First-principles data

| crystal | space group | case | method | remark | result |
|---|---|---|---|---|---|
| Ga₂SSe | P3m1 | 2D form, 1 ML | HSE06@PBE | - | calculated VBM–CBM gap 3.09 eV |
| low-cristobalite GaO₄P | - | (110)-oriented surface, d_slab = 9.7 Å | MACE-MPA-0 (machine-learned potential) | - | surface energy per unit area 0.84 J m-2 |
| Mg3Cd | - | (111) film, about 8 Å thick, with Hg for the outermost Cd | PBE+D3 | - | work function 3.87 eV |
| In4Se3S | Pm-3m | - | AM05 | doubtful: it includes the strain energy of another functional's geometry | formation energy referenced to the Fm3̄m phases of InSe and InS 6.782 meV atom⁻¹ |
| Al₃AsIn₃PSb₄ | Cm | - | PBE | - | calculated VBM–CBM gap 0.00 eV |
| In₂SeTe | R3m | 2D form, 2 layers thick | HSE06@PBE | - | calculated VBM–CBM gap 1.29 eV |
| ferroelectric LiO₃Ta | R3c | (112̄0)-oriented surface, d_slab = 7.7 Å | PW91 | doubtful: it includes the strain energy of another functional's geometry | surface energy per unit area 1.38 J m-2 |
| N₄Nb₂TaZr | P3m1 | - | PET-MAD-S 1.6 (machine-learned potential) | - | average volume per atom 11.0 Å^3/atom |
| MgAl2S4 | Pnma | neutral Al-on-Mg antisite, 28-atom cell | PBEsol | - | average outward displacement of the defect's nearest neighbors -0.065 Å; largest host-atom relaxation distance 0.089 Å |
| MgSbSe₃ | R3̄ | 2D form, 2 layers thick | HSE06 | - | CBM depth below vacuum 4.73 eV |
| GaAl2N2As | I-4m2 | (100) surface, 8.4 Å film | LDA | - | mean nearest-neighbour distance 1.968 Å; film thickness measured between the outermost atomic centers 7.906 Å; shortest interatomic distance 1.822 Å |
| CsInTe₃ | P2₁/c | - | PBEsol | - | calculated smallest valence-to-conduction band gap at the same k-point 1.033 eV |
| Hf₄O₂₀S₃Te | Pm | - | LDA | doubtful: it includes the strain energy of another functional's geometry | formation energy referenced to the Pnma phases of HfSO₅ and HfTeO₅ 7.490 meV atom⁻¹ |
| GeNa₂O₃ | Cm | Al(Ge) defect, 1/6 substitution | PBEsol | - | net magnetic moment of the simulation cell (spin only) 0.998 μ_B; largest local spin magnetic moment μ_spin 0.335 μ_B |
| Ge₄SiSn₃ | Amm2 | - | MACE-MPA-0 (machine-learned potential) | - | average volume per atom 22.3 Å^3/atom |
| CeOS | P3m1 | V(S) (q = 0) defect (site 3 of 3), 36-atom cell, chemical potentials of the pure elements | r2SCAN | doubtful: it includes the strain energy of another functional's geometry | ΔE_f 1.90 eV |
| NiPd₃ | C2/c | (001)-oriented surface, d_slab = 6.6 Å | PBEsol | - | surface energy per unit area 1.75 J m-2 |
| In | Im3̄m | (110)-oriented surface, d_slab = 7.9 Å | PBE | - | DOS near E_F (about ±0.2 eV) 0.511 states/eV per atom |
| S₃SeSn₂ | P3m1 | P(Se) defect, 1/4 substitution | r²SCAN+D3(BJ) | - | calculated largest eigenvalue gap in the neighborhood of the Fermi level 0.716 eV; calculated electronic gap between occupied and empty levels 0.000 eV |
| Ge₇Pd₆Pt₂Si | Cm | - | r2SCAN | - | E_f -0.46 eV atom⁻¹ |
| GeSn | P6̄m2 | (0001)-oriented surface, 7.2 Å slab, dangling bonds saturated with H | PBEsol | - | work function 4.52 eV |
| PtPb | P63/mmc | (10-10) surface, 14.9 Å film | PBEsol | - | mean nearest-neighbour distance 2.759 Å; film thickness measured between the outermost atomic centers 13.41 Å; shortest interatomic distance 2.704 Å |
| C₅Hf₂Nb₄ | C2 | - | PBE | - | cell parameter a 5.578 Å; b-axis length 9.564 Å; cell length c 5.569 Å |
| HfN₃Zr₂ | P3̄m1 | (101̄0)-oriented surface, d_slab = 8.4 Å | r2SCAN | doubtful: it includes the strain energy of another functional's geometry | surface energy per unit area 2.56 J m-2 |